Crystal & Theory & Result \\
\hline
CH3CN adsorbed on Ni(111) & rev-vdW-DF2 & minimum bond length from adsorbed-species carbon to surface nickel 2.02 angstrom; minimum bond length from adsorbed-species nitrogen to surface nickel 1.87 angstrom; d(C–H) in the adsorbate 1.10 angstrom; carbon–carbon bond length in the adsorbate 1.51 angstrom; d(C–N) in the adsorbate 1.32 angstrom \\
SiCl$_3$CH$_2$CHCH$_2$ adsorbed on δ-Ni$_2$Si(100) (b < a < c setting) with Ni termination & rev-vdW-DF2 & minimum bond length from adsorbed-species carbon to surface nickel 2.05 angstrom; minimum bond length from adsorbed-species chlorine to surface nickel 2.30 angstrom; longest C-C bond length in the adsorbate 1.52 angstrom; d(C–Si) in the adsorbate 1.86 angstrom; longest intra-adsorbate Si-Cl bond length 2.10 angstrom \\
CH$_3$C(CH)NH adsorbed on the Al/Ni termination of NiAl(110) & rev-vdW-DF2 & minimum bond length from adsorbed-species carbon to surface nickel 2.00 angstrom; minimum bond length from adsorbed-species carbon to surface aluminum 2.07 angstrom; minimum bond length from adsorbed-species nitrogen to surface aluminum 1.90 angstrom; d(C–H) in the adsorbate 1.10 angstrom; longest C-C bond length in the adsorbate 1.50 angstrom; d(C–N) in the adsorbate 1.33 angstrom \\